DFT results

cobalt–copper neutral-atom pair in isolation, lowest electronic state found, relative to the separate atoms by scalar-relativistic PBE0 (remark: not checked against measurements) → interaction energy at a separation of 0.6 Å 630.7 eV, interaction energy at a separation of 0.7 Å 359.9 eV, interaction energy at a separation of 0.8 Å 217.5 eV, interaction energy at a separation of 0.9 Å 131.7 eV, interaction energy at a separation of 1 Å 79.53 eV, interaction energy at a separation of 1.1 Å 48.49 eV
an isolated pair of neutral He and Sr atoms, lowest electronic state found, relative to the separate atoms by scalar-relativistic r²SCAN (remark: not checked against measurements) → interaction energy at a separation of 1.3 Å 8.872 eV, interaction energy at a separation of 1.4 Å 6.243 eV, interaction energy at a separation of 1.5 Å 4.399 eV, interaction energy at a separation of 1.6 Å 3.119 eV, interaction energy at a separation of 1.8 Å 1.635 eV, interaction energy at a separation of 2 Å 0.943 eV